Simulation summary

KMnNi$_{2}$P$_{2}$ [#164] was studied in r²SCAN (remark: the magnetic order is undecided), where its net spin moment equals 0.00 Bohr magnetons per atom.
PdNa6I8 [#139] (no spin) was studied in r2SCAN+rVV10, where its volume per atom equals 33.3 Å3/atom.
Within r²SCAN, Fe$_{5}$Be$_{2}$P [#140] is found to have a formation enthalpy of -0.21 eV/atom.
Within r2SCAN+rVV10, UTiC$_{2}$ [#62] is found to have a volume per atom of 12.7 Å3/atom.
Within r2SCAN+U, Ba$_{5}$Mn$_{2}$O$_{7}$ [#2] is found to have a crystal density of 5.84 g/cm3.
Within r²SCAN, delafossite LuAgO2 [R-3m] is found to have a formation enthalpy of -2.46 eV/atom.
Fe$_{2}$O$_{5}$H$_{8}$Cl$_{4}$ [#111] was studied in the learned potential PET-OMATPES, at its own relaxed structure and not DFT's, where its volume V after geometry optimisation with a machine-learned force field equals 15.38 Å3/atom, its formation energy from a machine learning potential at its own optimized geometries equals -1.064 eV/atom and its ML-potential decomposition energy (negative if stable, all structures relaxed with the same potential) equals 15 meV atom⁻¹.
BaSr2B2N4 [I4/mmm] was studied in r2SCAN+rVV10, where its net spin moment equals 0.00 Bohr magnetons per atom.